Computed values

Q: What does r2SCAN give for FeCoIrZn [F-43m, no. 216]?
A: The volume-normalised absorption cross-section of a small spherical particle in water over 400–700 nm is 10 μm²/μm³ and the volume-normalised absorption cross-section of a small spherical particle in water over 700–1350 nm is 4.6 μm²/μm³.

Task: estimate the r2SCAN+U result for MgMnTeO6 [P-31c, no. 163].
Answer: ⟨μ_spin(Mn)⟩ including induced moments 3 μ_B

Task: estimate the r2SCAN result for ScHf2P [Cmcm, no. 63].
Answer: shear modulus of elasticity 66.0 GPa, Young's modulus 167 GPa, Poisson's ratio 0.26, D_calc 9.19 g/cc, incompressibility K 117 GPa and AU 0.42

Q: What does r2SCAN give for Pd8AsP2 [Cm, no. 8]?
A: The intraband plasma frequency is 3.47 eV, the rms band velocity at the Fermi level is 4.21 ×10⁵ m/s, the resistivity–mean free path product (ρλ) is 18.1 ×10⁻¹⁶ Ω m², the ωp,min is 2.71 eV, the maximum plasma frequency is 3.93 eV and the figure of merit ρλ along the optimal transport axis is 15.1 ×10⁻¹⁶ Ω m².

Task: estimate the r2SCAN+rVV10 result for TlAg2InSe4 [I-4, no. 82].
Answer: Se-site Vzz -17.8 ×10²¹ V/m² and asymmetry parameter of the electric field gradient at Se 0.77

Task: estimate the r2SCAN result for SrPd3Ga4 [P4/mmm, no. 123].
Answer: ε1 at 633 nm -17 and imaginary part of the relative permittivity at 633 nm 15

Task: estimate the HSE06 result for NaMgTiCl6 [C2/c].
Answer: calculated band-gap energy 2.69 eV

Q: What does r2SCAN+rVV10 shifted to the HSE06 gap give for RaPbF4 [P4/nmm, no. 129]?
A: The RI at 589 nm (polarization ⊥ c) is 1.78 and the index of refraction for c-polarized light (589 nm) is 1.76.

Q: What does r2SCAN+rVV10 give for SrPtSb2 [P21/m]?
A: The Sr 4d PDOS at EF (states/eV/Sr atom) is 0.16, the Pt 5d PDOS at EF (states/eV/Pt atom) is 0.22, the Sb 5s PDOS at EF (states/eV/Sb atom) is 0.042 and the Sb 5p PDOS at EF (states/eV/Sb atom) is 0.31.

Q: What does r2SCAN+rVV10 give for Rb2YPuTe4 [P2/m, no. 10]?
A: The unsigned on-site spin magnetic moment (Pu, w/ SOC) is 4.79 μ_B.

Task: estimate the r2SCAN+rVV10 result for Hf3Te2 [I4/mmm, no. 139].
Answer: elastic stiffness C11 156 GPa, elastic stiffness C12 85.6 GPa, elastic stiffness C13 17.4 GPa, elastic stiffness C33 53.5 GPa, elastic stiffness C44 22.6 GPa and elastic stiffness C66 98.0 GPa

Task: estimate the r2SCAN result for Co2ZnAl [P4/mmm, no. 123].
Answer: Co-site Vzz 0.76 ×10²¹ V/m², asymmetry parameter of the electric field gradient at Co 0.00, Co quadrupolar coupling magnitude 7.74 MHz, position of the highest-frequency peak in the cobalt NQR spectrum 1.66 MHz, Zn-site Vzz -0.16 ×10²¹ V/m² and asymmetry parameter of the electric field gradient at Zn 0.00

Task: estimate the r2SCAN result for La8IrSn2 [C2/m, no. 12].
Answer: intraband plasma frequency 2.06 eV, rms band velocity at the Fermi level 2.27 ×10⁵ m/s, resistivity–mean free path product (ρλ) 28.7 ×10⁻¹⁶ Ω m², ωp,min 1.92 eV, maximum plasma frequency 2.27 eV and figure of merit ρλ along the optimal transport axis 25.2 ×10⁻¹⁶ Ω m²

Task: estimate the r2SCAN result for the 193Ir Mössbauer spectrum of Ca3MgIr3 [Cmcm, no. 63].
Answer: mean isomer shift δ with respect to metallic iridium 1.94 mm/s

Task: estimate the r2SCAN result for LaCoIr2Al4 [R-3m].
Answer: unsigned on-site spin magnetic moment (Co, w/ SOC) 0.53 μ_B

Q: What does r2SCAN+rVV10 give for beta-ReCl4?
A: The largest sphere-integrated spin magnetisation is 1.26 μ_B and the relative energy of the lowest-lying non-altermagnetic spin structure (lowest altermagnet taken as zero) is -6.1 meV per magnetic atom.

Task: estimate the r2SCAN result for WFeB4 [P-6m2, no. 187].
Answer: W 5d PDOS at EF (states/eV/W atom) 0.35, Fe 3d PDOS at EF (states/eV/Fe atom) 0.60 and B 2p PDOS at EF (states/eV/B atom) 0.079

Task: estimate the r2SCAN result for La3Pt4Zn7 [C2/m].
Answer: imaginary part of the dielectric constant due to interband transitions at 3 eV 11 and imaginary part of the dielectric constant due to interband transitions at 5 eV 6.6

Task: estimate the r2SCAN+rVV10 result for C6H11Cl5OZr [P-1, no. 2].
Answer: Zr-site Vzz 2.21 ×10²¹ V/m², asymmetry parameter of the electric field gradient at Zr 0.76, Zr quadrupolar coupling magnitude 9.39 MHz, position of the highest-frequency peak in the zirconium NQR spectrum 2.58 MHz, O-site Vzz -14.1 ×10²¹ V/m² and asymmetry parameter of the electric field gradient at O 0.32

Q: What does r2SCAN give for TaCu2Zn [P4mm, no. 99]?
A: The calculated band-gap energy is 0.00 eV.

Task: estimate the r2SCAN+U result for layered LiFeO2.
Answer: ⟨μ_spin(Fe)⟩ including induced moments 5 μ_B

Q: What does r2SCAN give for MgRhGa [I4mm]?
A: The Mg-site Vzz is -0.19 ×10²¹ V/m², the asymmetry parameter of the electric field gradient at Mg is 0.00, the Mg quadrupolar coupling magnitude is 0.909 MHz, the position of the highest-frequency peak in the magnesium NQR spectrum is 0.273 MHz, the Rh-site Vzz is -3.26 ×10²¹ V/m² and the asymmetry parameter of the electric field gradient at Rh is 0.00.

Task: estimate the r2SCAN result for Ca3PdGa3 [C2/m, no. 12].
Answer: reflectance at 450 nm 55 %, reflectance at 550 nm 57 %, reflectance at 633 nm 61 % and reflectance at 650 nm 62 %

Q: What does r2SCAN+U give for MnIn3O6 [R-3]?
A: The number of 3d electrons per manganese atom in filled states is 4.9, the normalized first moment of the occupied Mn 3d projected density of states about the VBM is -3.93 eV, the number of 5s electrons per indium atom in filled states is 0.5, the normalized first moment of the occupied In 5s projected density of states about the VBM is -6.39 eV, the number of 5p electrons per indium atom in filled states is 0.7 and the normalized first moment of the occupied In 5p projected density of states about the VBM is -4.68 eV.

Task: estimate the r2SCAN result for AgGaCr4Se8 [F-43m].
Answer: shear modulus of elasticity 30.3 GPa, Young's modulus 80.0 GPa, Poisson's ratio 0.32, D_calc 5.60 g/cc, incompressibility K 74.3 GPa and AU 0.27

Task: estimate the r2SCAN result for ScSi2 [C2/m].
Answer: imaginary part of the dielectric constant due to interband transitions at 3 eV 14 and imaginary part of the dielectric constant due to interband transitions at 5 eV 12

Q: What does r2SCAN+rVV10 give for La8Si3Te4S [R-3m, no. 166]?
A: The density of states at the Fermi level with spin-orbit coupling is 0.33 per eV per atom.

Task: estimate the r2SCAN result for Cs2RbScF6 [Fm-3m, no. 225].
Answer: ΔEf -3.57 eV atom⁻¹

Q: What does r2SCAN give for Ta6Nb5W [Immm, no. 71]?
A: The ε1 at 633 nm is -2.4 and the imaginary part of the relative permittivity at 633 nm is 12.

Q: What does r2SCAN give for Ca4Pd2Au3 [P-3m1, no. 164]?
A: The number of 4d electrons per palladium atom in filled states is 9.7, the occupied Pd 4d band center relative to the Fermi level is -2.71 eV, the number of 5d electrons per gold atom in filled states is 9.8 and the occupied Au 5d band center relative to the Fermi level is -4.63 eV.

Q: What does r2SCAN+rVV10 give for Ca4Pt3Bi8 [P-4m2, no. 115]?
A: The imaginary part of the dielectric constant due to interband transitions at 0.5 eV is 108, the imaginary part of the dielectric constant due to interband transitions at 0.75 eV is 69, the imaginary part of the dielectric constant due to interband transitions at 1 eV is 41, the imaginary part of the dielectric constant due to interband transitions at 1.25 eV is 27, the imaginary part of the dielectric constant due to interband transitions at 1.5 eV is 19 and the imaginary part of the dielectric constant due to interband transitions at 2 eV is 8.0.

Q: What does r2SCAN give for Y5As4S [I4/m]?
A: The bulk elastic modulus is 85 GPa.